crystal, symmetry, method, formation energy from the elements [eV atom⁻¹]
monoclinic radium calcium neptunium oxide Ra2CaNpO6, "C2/m, monoclinic", r2SCAN+U, -3.24
rhombohedral thallium strontium bismuth oxide Tl3Sr2BiO8, "R3m, rhombohedral", r2SCAN meta-GGA, -1.49
Mg3AgGa, C2/m, r2SCAN meta-GGA, -0.12
ScHfIn2, Cmmm, r2SCAN meta-GGA, -0.39
Y3InGe2, Pnma, r2SCAN meta-GGA, -0.74
monoclinic thallium palladium neptunium telluride TlPdNpTe3, "P2_1/m, monoclinic", r2SCAN+rVV10, -0.71
rhombohedral Ca-La-Zn compound Ca3LaZn8, "R3m, rhombohedral", r2SCAN meta-GGA, -0.29
orthorhombic Ca-Ag-Al compound Ca2Ag4Al3, "Cmce, orthorhombic", r2SCAN meta-GGA, -0.26
orthorhombic sodium magnesium iridium oxide NaMgIrO4, "Imma, orthorhombic", r2SCAN meta-GGA, -1.67
tetragonal Ti-V-W compound TiV2W5, "I4/mmm, tetragonal", r2SCAN meta-GGA, -0.03
triclinic C10H7F3N2O2S, "P-1, triclinic", r2SCAN+rVV10, -0.36
hexagonal niobium manganese silicide Nb2MnSi3, "P6_3/mmc, hexagonal", r2SCAN meta-GGA, -0.52
monoclinic Y-Co-Ga compound Y4Co4Ga, "C2/m, monoclinic", r2SCAN meta-GGA, -0.22
triclinic strontium chromium ruthenium oxide Sr6Cr2RuO12, "P-1, triclinic", r2SCAN+U, -2.71
tetragonal lanthanum bismuth plutonium oxide LaBiPuO2, "I4mm, tetragonal", r2SCAN meta-GGA, -2.75
Zr5Ru4Al, P4/mmm, r2SCAN meta-GGA, -0.63